Calculated properties

At the HSE06 hybrid DFT level, As on Ga's site next to Zn on Ga's site in zinc-blende GaAs (space group F-43m) (in its lowest form at each charge) shows a change in defect formation energy at -1.5% volumetric strain under hydrostatic deformation, charge state 0 of 43 meV, a change in defect formation energy at +1.5% volumetric strain under hydrostatic deformation, charge state 0 of -43 meV, an E_f(ε) − E_f(0) for charge state q = 0, biaxial strain ε = -2% in the (001) plane, most favorable orientation of 50 meV, an E_f(ε) − E_f(0) for charge state q = 0, biaxial strain ε = +2% in the (001) plane, most favorable orientation of -79 meV, a change in defect formation energy at -1% strain under uniaxial stress along [110] for charge state 0, most favorable orientation of 4 meV and a change in defect formation energy at +1% strain under uniaxial stress along [110] for charge state 0, most favorable orientation of -29 meV.
According to HSE06 hybrid DFT, a nitrogen–vacancy defect pair (N_{O}–Vac_{O}) in rhombohedral lanthanum aluminate (space group R-3c) (global-minimum configuration found for each charge state) (remark: rough, as the host's stress is far from linear; not checked against measurements) has a ΔEf (q = -1, EF = E_VBM) at a hydrostatic volume change ΔV/V0 = -1.5% of 24 meV, a ΔEf (q = -1, EF = E_VBM) at a hydrostatic volume change ΔV/V0 = +1.5% of -29 meV, an E_form(ε_biax = +2%) − E_form(ε_biax = 0), (001) plane, q = -1, EF = EV of -141 meV, a formation enthalpy change of the defect in charge state -1 with uniaxial loading along [100] to -1% strain, preferred orientation, Fermi energy at the valence-band edge of -115 meV and a formation enthalpy change of the defect in charge state -1 with uniaxial loading along [100] to +1% strain, preferred orientation, Fermi energy at the valence-band edge of -74 meV.
According to HSE06 hybrid DFT, an aluminum–vacancy defect pair (Al_{Si}–Vac_{O}) in hafnium silicate (space group I41/amd) (global-minimum configuration found for each charge state) (remark: the pair may not be bound; not checked against measurements) has a ΔEf (q = -1, EF = E_VBM) at a hydrostatic volume change ΔV/V0 = -1.5% of 12 meV, a ΔEf (q = -1, EF = E_VBM) at a hydrostatic volume change ΔV/V0 = +1.5% of -26 meV, an E_form(ε_biax = -2%) − E_form(ε_biax = 0), (001) plane, q = -1, EF = EV of -75 meV, an E_form(ε_biax = +2%) − E_form(ε_biax = 0), (001) plane, q = -1, EF = EV of 8 meV, a formation enthalpy change of the defect in charge state -1 with uniaxial loading along [100] to -1% strain, preferred orientation, Fermi energy at the valence-band edge of -29 meV and a formation enthalpy change of the defect in charge state -1 with uniaxial loading along [100] to +1% strain, preferred orientation, Fermi energy at the valence-band edge of -6 meV.
At the HSE06 hybrid DFT level, In on Ge's site next to P on Ge's site in diamond-cubic Ge (space group Fd-3m) (in its lowest form at each charge) shows a change in defect formation energy at -1.5% volumetric strain under hydrostatic deformation, charge state 0 of 42 meV, a change in defect formation energy at +1.5% volumetric strain under hydrostatic deformation, charge state 0 of -41 meV, a strain-induced shift in formation energy under -2% in-plane biaxial strain on (001), charge state q = 0 of 67 meV, a strain-induced shift in formation energy under +2% in-plane biaxial strain on (001), charge state q = 0 of -76 meV, a change in defect formation energy at -1% strain under uniaxial stress along [110], charge state 0 of 17 meV and a change in defect formation energy at +1% strain under uniaxial stress along [110], charge state 0 of -18 meV.
At the HSE06 hybrid DFT level, an oxygen–tin defect pair (O_{N}–Sn_{Ga}) in gallium nitride (global-minimum configuration found for each charge state) (remark: not checked against measurements) shows a change in defect formation energy at -1.5% volumetric strain under hydrostatic deformation, charge state 0 of 184 meV, a change in defect formation energy at +1.5% volumetric strain under hydrostatic deformation, charge state 0 of -182 meV, a strain-induced shift in formation energy under -2% in-plane biaxial strain on (001), charge state q = 0 of 390 meV, a strain-induced shift in formation energy under +2% in-plane biaxial strain on (001), charge state q = 0 of -442 meV, a change in defect formation energy at -1% strain under uniaxial stress along [100] for charge state 0, most favorable orientation of 25 meV and a change in defect formation energy at +1% strain under uniaxial stress along [100] for charge state 0, most favorable orientation of -98 meV.
At the HSE06 hybrid DFT level, a lithium–zirconium defect pair (Li_{Ga}–Zr_{Ga}) in beta-gallium oxide (global-minimum configuration found for each charge state) (remark: not checked against measurements) shows a ΔEf (q = -1, EF = E_VBM) at a hydrostatic volume change ΔV/V0 = -1.5% of 184 meV, a ΔEf (q = -1, EF = E_VBM) at a hydrostatic volume change ΔV/V0 = +1.5% of -191 meV, an E_form(ε_biax = -2%) − E_form(ε_biax = 0), (001) plane, q = -1, EF = EV of 271 meV, an E_form(ε_biax = +2%) − E_form(ε_biax = 0), (001) plane, q = -1, EF = EV of -442 meV, a change in defect formation energy at -1% strain under uniaxial stress along [100], charge state -1, Fermi level at the VBM of 43 meV and a change in defect formation energy at +1% strain under uniaxial stress along [100], charge state -1, Fermi level at the VBM of -47 meV.
At the HSE06 hybrid DFT level, substitutional gold on the gallium site in gallium phosphide (global-minimum configuration found for each charge state) (remark: not checked against measurements) shows a ΔEf (q = -2, EF = E_VBM) at a hydrostatic volume change ΔV/V0 = -1.5% of 29 meV, a ΔEf (q = -2, EF = E_VBM) at a hydrostatic volume change ΔV/V0 = +1.5% of -30 meV, an E_f(ε) − E_f(0) for charge state q = -2 with EF at the VBM, biaxial strain ε = -2% in the (001) plane, most favorable orientation of -128 meV, an E_f(ε) − E_f(0) for charge state q = -2 with EF at the VBM, biaxial strain ε = +2% in the (001) plane, most favorable orientation of -329 meV, a formation enthalpy change of the defect in charge state -2 with uniaxial loading along [110] to -1% strain, preferred orientation, Fermi energy at the valence-band edge of -111 meV and a formation enthalpy change of the defect in charge state -2 with uniaxial loading along [110] to +1% strain, preferred orientation, Fermi energy at the valence-band edge of -80 meV.
At the HSE06 hybrid DFT level, a carbon–lanthanum defect pair (C_{O}–La_{Hf}) in o-hafnium oxide (space group Pca21) (global-minimum configuration found for each charge state) (remark: the supercell may bias an open shell's anisotropy; not checked against measurements) shows a change in defect formation energy at -1.5% volumetric strain under hydrostatic deformation, charge state 0 of 359 meV, a change in defect formation energy at +1.5% volumetric strain under hydrostatic deformation, charge state 0 of -349 meV, a strain-induced shift in formation energy under -2% in-plane biaxial strain on (001), charge state q = 0 of 504 meV and a change in defect formation energy at -1% strain under uniaxial stress along [100], charge state 0 of 138 meV.
At the HSE06 hybrid DFT level, vanadium (V, which isn't a vacancy) on B's site in cubic BAs (space group F-43m) (in its lowest form at each charge) (remark: not checked against measurements) shows a change in defect formation energy at -1.5% volumetric strain under hydrostatic deformation, charge state 0 of 248 meV, a change in defect formation energy at +1.5% volumetric strain under hydrostatic deformation, charge state 0 of -242 meV, an E_f(ε) − E_f(0) for charge state q = 0, biaxial strain ε = -2% in the (001) plane, most favorable orientation of 477 meV, an E_f(ε) − E_f(0) for charge state q = 0, biaxial strain ε = +2% in the (001) plane, most favorable orientation of -508 meV, a change in defect formation energy at -1% strain under uniaxial stress along [110] for charge state 0, most favorable orientation of 118 meV and a change in defect formation energy at +1% strain under uniaxial stress along [110] for charge state 0, most favorable orientation of -126 meV.
According to HSE06 hybrid DFT, a zirconium–copper defect pair (Zr_{Si}–Cu_{i}) in α-quartz silica (space group P3221) (global-minimum configuration found for each charge state) (remark: the supercell may bias an open shell's anisotropy; not checked against measurements) has a ΔEf (q = +2, EF = E_VBM) at a hydrostatic volume change ΔV/V0 = -1.5% of 44 meV, a ΔEf (q = +2, EF = E_VBM) at a hydrostatic volume change ΔV/V0 = +1.5% of -30 meV, an E_form(ε_biax = -2%) − E_form(ε_biax = 0), (001) plane, q = +2, EF = EV of 182 meV, an E_form(ε_biax = +2%) − E_form(ε_biax = 0), (001) plane, q = +2, EF = EV of -103 meV, a formation enthalpy change of the defect in charge state +2 with uniaxial loading along [100] to -1% strain, preferred orientation, Fermi energy at the valence-band edge of -28 meV and a formation enthalpy change of the defect in charge state +2 with uniaxial loading along [100] to +1% strain, preferred orientation, Fermi energy at the valence-band edge of -92 meV.
At the HSE06 hybrid DFT level, a magnesium–nitrogen defect pair (Mg_{Al}–N_{O}) in alpha-alumina (global-minimum configuration found for each charge state) (remark: the supercell may bias an open shell's anisotropy; not checked against measurements) shows a change in defect formation energy at -1.5% volumetric strain under hydrostatic deformation, charge state 0 of 176 meV, a change in defect formation energy at +1.5% volumetric strain under hydrostatic deformation, charge state 0 of -176 meV, a strain-induced shift in formation energy under -2% in-plane biaxial strain on (001), charge state q = 0 of 321 meV, a strain-induced shift in formation energy under +2% in-plane biaxial strain on (001), charge state q = 0 of -374 meV, a change in defect formation energy at -1% strain under uniaxial stress along [100] for charge state 0, most favorable orientation of 48 meV and a change in defect formation energy at +1% strain under uniaxial stress along [100] for charge state 0, most favorable orientation of -80 meV.
At the HSE06 hybrid DFT level, a strontium–vacancy defect pair (Sr_{Zr}–Vac_{O}) in monoclinic zirconia (global-minimum configuration found for each charge state) (remark: not checked against measurements) shows a change in defect formation energy at -1.5% volumetric strain under hydrostatic deformation, charge state 0 of 148 meV, a change in defect formation energy at +1.5% volumetric strain under hydrostatic deformation, charge state 0 of -160 meV, a strain-induced shift in formation energy under -2% in-plane biaxial strain on (001), charge state q = 0 of 259 meV, a strain-induced shift in formation energy under +2% in-plane biaxial strain on (001), charge state q = 0 of -316 meV, a change in defect formation energy at -1% strain under uniaxial stress along [100], charge state 0 of 32 meV and a change in defect formation energy at +1% strain under uniaxial stress along [100], charge state 0 of -44 meV.
According to HSE06 hybrid DFT, substitutional vanadium on the aluminum site in aluminum nitride (global-minimum configuration found for each charge state) (remark: not checked against measurements) has a ΔEf (q = +2, EF = E_VBM) at a hydrostatic volume change ΔV/V0 = -1.5% of 22 meV, a ΔEf (q = +2, EF = E_VBM) at a hydrostatic volume change ΔV/V0 = +1.5% of -21 meV, an E_form(ε_biax = -2%) − E_form(ε_biax = 0), (001) plane, q = +2, EF = EV of -275 meV, an E_form(ε_biax = +2%) − E_form(ε_biax = 0), (001) plane, q = +2, EF = EV of 264 meV, a change in defect formation energy at -1% strain under uniaxial stress along [100], charge state +2, Fermi level at the VBM of -58 meV and a change in defect formation energy at +1% strain under uniaxial stress along [100], charge state +2, Fermi level at the VBM of 52 meV.
At the HSE06 hybrid DFT level, an antimony–zinc defect pair (Sb_{Si}–Zn_{Si}) in silicon (global-minimum configuration found for each charge state) shows a change in defect formation energy at -1.5% volumetric strain under hydrostatic deformation, charge state 0 of 128 meV, a change in defect formation energy at +1.5% volumetric strain under hydrostatic deformation, charge state 0 of -127 meV, an E_f(ε) − E_f(0) for charge state q = 0, biaxial strain ε = -2% in the (001) plane, most favorable orientation of 125 meV, an E_f(ε) − E_f(0) for charge state q = 0, biaxial strain ε = +2% in the (001) plane, most favorable orientation of -283 meV, a change in defect formation energy at -1% strain under uniaxial stress along [110] for charge state 0, most favorable orientation of -2 meV and a change in defect formation energy at +1% strain under uniaxial stress along [110] for charge state 0, most favorable orientation of -83 meV.
At the HSE06 hybrid DFT level, substitutional titanium on the gallium site in gallium antimonide (global-minimum configuration found for each charge state) (remark: not checked against measurements) shows a ΔEf (q = -1, EF = E_VBM) at a hydrostatic volume change ΔV/V0 = -1.5% of 48 meV, a ΔEf (q = -1, EF = E_VBM) at a hydrostatic volume change ΔV/V0 = +1.5% of -48 meV, an E_f(ε) − E_f(0) for charge state q = -1 with EF at the VBM, biaxial strain ε = -2% in the (001) plane, most favorable orientation of -23 meV, an E_f(ε) − E_f(0) for charge state q = -1 with EF at the VBM, biaxial strain ε = +2% in the (001) plane, most favorable orientation of -227 meV, a formation enthalpy change of the defect in charge state -1 with uniaxial loading along [110] to -1% strain, preferred orientation, Fermi energy at the valence-band edge of -44 meV and a formation enthalpy change of the defect in charge state -1 with uniaxial loading along [110] to +1% strain, preferred orientation, Fermi energy at the valence-band edge of -54 meV.
At the HSE06 hybrid DFT level, a silicon–silicon defect pair (Si_{Al}–Si_{Al}) in aluminum arsenide (global-minimum configuration found for each charge state) (remark: the pair may not be bound; not checked against measurements) shows a ΔEf (q = +2, EF = E_VBM) at a hydrostatic volume change ΔV/V0 = -1.5% of -53 meV, a ΔEf (q = +2, EF = E_VBM) at a hydrostatic volume change ΔV/V0 = +1.5% of 53 meV, an E_f(ε) − E_f(0) for charge state q = +2 with EF at the VBM, biaxial strain ε = -2% in the (001) plane, most favorable orientation of 68 meV, an E_f(ε) − E_f(0) for charge state q = +2 with EF at the VBM, biaxial strain ε = +2% in the (001) plane, most favorable orientation of 325 meV, a formation enthalpy change of the defect in charge state +2 with uniaxial loading along [110] to -1% strain, preferred orientation, Fermi energy at the valence-band edge of 102 meV and a formation enthalpy change of the defect in charge state +2 with uniaxial loading along [110] to +1% strain, preferred orientation, Fermi energy at the valence-band edge of 79 meV.